a 2-atom Pd cluster on TiN(111), with a full layer of F in the places of the next N was studied in r2SCAN+rVV10 (remark: an idealized termination; this method missed its lab check; reactions weren't searched for, so a lower one may exist), where its ΔE (surface-bond-breaking vs lowest-energy intact configuration) equals -1.95 eV.